DFT results

spinel CdIn2Se4 | r2SCAN | density ρ 5.84 g/cm3 | ΔE vs. competing phases 19 meV per atom | cohesive energy per atom 3.00 eV/atom; vs expt.: CdIn2Se4 (tetragonal pseudocubic, P-42m): density 5.54 g/cm³
N2S3O [Cc] | r²SCAN+D4 | density ρ 1.99 g/cm3 | ΔE vs. competing phases 411 meV per atom
PrBO3 [Pna21] | PBE | density ρ 5.32 g/cm3 | ΔE vs. competing phases 25 meV per atom
GaSbO4 [Cmmm] | r2SCAN | density ρ 6.56 g/cm3 | ΔE vs. competing phases -99 meV per atom | cohesive energy per atom 4.59 eV/atom; vs expt.: GaSbO4 (rutile, P42/mnm): density 6.54 g/cm³
FeNi4Al3 [Im-3m] | PBE | density ρ 6.46 g/cm3 | ΔE vs. competing phases 39 meV per atom | cohesive energy per atom 4.77 eV/atom | DOS(EF) 0.25 per eV per atom
dolomite (CaMg(CO3)2) | r2SCAN | density ρ 2.88 g/cm3 | ΔE vs. competing phases -6 meV per atom | cohesive energy per atom 5.93 eV/atom; vs expt.: density 2.8 g/cm³ (dolomite, specific gravity)
Cs2PbAs2 [Ibam] | r²SCAN+rVV10 | density ρ 5.07 g/cm3 | ΔE vs. competing phases 95 meV per atom | cohesive energy per atom 2.61 eV/atom
Ni2MnO4 [C2/c] | r²SCAN+U | density ρ 5.50 g/cm3 | ΔE vs. competing phases 179 meV per atom
BeSiO3 [Pbcm] | r2SCAN | density ρ 2.70 g/cm3 | ΔE vs. competing phases 25 meV per atom | cohesive energy per atom 6.39 eV/atom
Na2CaSb2 [P4/mbm] | r²SCAN+rVV10 | density ρ 3.55 g/cm3 | ΔE vs. competing phases 140 meV per atom | cohesive energy per atom 2.63 eV/atom
CsAg3O2 [P-3m1] | r2SCAN | density ρ 5.34 g/cm3 | ΔE vs. competing phases 54 meV per atom | cohesive energy per atom 2.96 eV/atom
TlAgF2 [C2/c] | r²SCAN+rVV10 | density ρ 8.91 g/cm3 | ΔE vs. competing phases 47 meV per atom | cohesive energy per atom 3.35 eV/atom
Lu4Pt7Ge6 [Im-3m] | r2SCAN | density ρ 13.96 g/cm3 | ΔE vs. competing phases 24 meV per atom | cohesive energy per atom 5.69 eV/atom | DOS(EF) 0.37 per eV per atom
Zr(IO3)4 [P4/n] | r²SCAN+rVV10 | density ρ 5.09 g/cm3 | ΔE vs. competing phases -42 meV per atom | cohesive energy per atom 3.66 eV/atom; vs expt.: density 4.99 g/cm³ (single crystal, X-ray density, X-ray diffraction)
NaMn2F6 [Cmmm] | r²SCAN+U | density ρ 3.54 g/cm3 | ΔE vs. competing phases 15 meV per atom
BiFe3O3(TeO3)3 [R3c] | r²SCAN+U | density ρ 5.14 g/cm3 | ΔE vs. competing phases 39 meV per atom